| Compound | Case | Method | Remark | Mean ICOHP of the intact back bonds to C before the modification (lifted surface Si bonded to 3 F of the added atoms) [eV] | Mean ICOHP of the intact back bonds to C after the modification (lifted surface Si bonded to 3 F of the added atoms) [eV] |
|---|---|---|---|---|---|
| F-covered 4H-SiC(11-20) (bare starting surface, 18.6 F nm⁻²) | periodic surface cell, 1.07 nm² in area | r2SCAN+rVV10 | a rebuilt layer, which a real surface needn't reach; from a provisional projection | -8.88 | -7.36 |